## H–Si(100)(2×1) with one Si–H bond per dimer atom, band of the symmetric C-H stretch of CH2 bonded to C and Si (mixed with the symmetric C-H stretch of CH2 bonded to two C; one mode per cell) at the reacting site after the step Si-H* + Si(nPr)Cl3 → Si-Si(nPr)Cl2* + HCl, 1.2 nm² cell
rev-vdW-DF2 results
remark: not checked against measurements; the product may have lower forms
infrared intensity (per cell, field normal to the surface): 4.5 km/mol

## clean AlN(10-10), band of the N-H stretch of NH bonded to Al and N (one mode per cell) at the reacting site after the step N2H4(g) → N2H3* + H* (at two bonded surface atoms (bare Al and bare N)), 1.2 nm² cell
PBEsol results
remark: not checked against measurements; the product may have lower forms; rough, from few k-points
infrared intensity (per cell, summed over both in-plane directions): 1.7 km/mol

## hydroxylated α-cristobalite SiO2(101) (single silanols, 4.9 OH/nm²), band of the Si-O stretch of OH bonded to Si (mixed with the bend of OH bonded to Si; motion of the slab's own bonds; the lower in wavenumber of 2 such; one mode per cell) at the reacting site after the step Hf-O-H* + ZrCl4 → Hf-O-ZrCl3* + HCl (earlier: HfCl4 binds at O-H and loses Cl as HCl, then H2O replaces the grafted group's Cl with OH, releasing HCl (three times)), 1.6 nm² cell
rev-vdW-DF2 results
remark: not checked against measurements; the product may have lower forms
infrared intensity (per cell, field normal to the surface): 15 km/mol

## Ge(100)-(2×1) with coadsorbed OH and H (one pair per dimer, all OH along one edge of the dimer row), band of the bend of OH bonded to Ge (4 modes per cell), 1.3 nm² cell
rev-vdW-DF2 results
remark: not checked against measurements
infrared intensity (per cell, field normal to the surface): 120 km/mol

## hydroxylated monoclinic HfO2(-111), with 2.3 terminal OH and 2.3 bridging OH per nm², band of the antisymmetric Mo-O stretch of O bonded to Hf and Mo (mixed with the bend of OH bonded to two Hf; 3 modes per cell) at the reacting site after the step O-H* + MoO2Cl2 → O-MoO2Cl* + HCl, 1.3 nm² cell
PBEsol results
remark: not checked against measurements; the product may have lower forms
infrared intensity (per cell, field normal to the surface): 47 km/mol

## β-Si3N4(0001) with NH2 and NH coverages of 6.0 and 6.0 nm⁻², band of the rock of CH2 bonded to C and Si (mixed with the rock of CH3 bonded to C; the higher in wavenumber of 2 such; one mode per cell) at the reacting site after the step N-H* + Si(nPr)Cl3 → N-Si(nPr)Cl2* + HCl, 1.5 nm² cell
PBEsol results
remark: not checked against measurements; the product may have lower forms
infrared intensity (per cell, field normal to the surface): 1.2 km/mol

## hydroxylated α-Al2O3(0001), with 15.3 bridging OH per nm², band of the antisymmetric Al-O stretch of OH bonded to two Al (mixed with the skeletal bend at Al bonded to six O; bend of OH bonded to two Al; one mode per cell) at the reacting site after the step O-H* + O-HfCl3* → (O)2HfCl2* + HCl (earlier: HfCl4 binds at O-H and loses Cl as HCl), 1.4 nm² cell
rev-vdW-DF2 results
remark: not checked against measurements; the product may have lower forms; less sure, as it couples to atoms that were held
infrared intensity (per cell, field normal to the surface): 0.0 km/mol

## fluorinated wurtzite ZnO(10-10), with 11.9 F per nm², band of the antisymmetric Zn-F stretch of F bonded to two Zn (mixed with the skeletal bend at Zn bonded to two F and two O; skeletal bend at Zn bonded to four F and O; the higher in wavenumber of 2 such; 8 modes per cell), 1.3 nm² cell
rev-vdW-DF2 results
remark: not checked against measurements
infrared intensity (per cell, field normal to the surface): 5.3 km/mol